formula, space group, case, method, electron affinity [eV]
F₈Zn₂Zr, "C2/m, No. 12", "(110) slab, slab thickness = 11.2 Å", PBEsol, 4.19
CdI2, P-3m1, "sheet, 1 layer", LDA, 4.15
ordered Mg₀.₅Hg₀.₅S, "Pna2₁, No. 33", "(010) slab, slab thickness = 12.2 Å", r2SCAN, 4.15
CdO₄Rb₂Zn₂, "C2/m, No. 12", "(110) slab, slab thickness = 6.5 Å", GAM, 2.18